Computed values

monoclinic InGa₄AlN₆ (indium gallium aluminum nitride) (No. 8), +2% biaxial strain in (010), no Poisson relaxation / DFT-PBEsol / mean distance to the closest neighbouring atom: 1.967 Å / shortest Ga nearest-neighbour distance: 1.948 Å / distance from gallium to the furthest atom in its first coordination sphere: 2.042 Å
monoclinic Sn₂STe (No. 12), constrained to the Ge₂STe lattice / DFT-PBEsol / mean distance to the closest neighbouring atom: 2.781 Å / Sn-site bond length averaged over the 6 nearest neighbours: 2.841 Å